Formula  Symmetry  System  Method  Calculated largest energy gap near the Fermi level [eV]  Calculated gap between the highest occupied and lowest unoccupied levels [eV]
ScSi2TaO8  I-4  neutral O vacancy (site 2 of 2), 24-atom cell  HSE06  2.836  2.836